Computed values

TiMo [Pm-3m] / r²SCAN / heat of formation 0.00 eV atom⁻¹
Li3Al2H9 [P63/m] / r2SCAN+rVV10 / heat of formation -0.18 eV atom⁻¹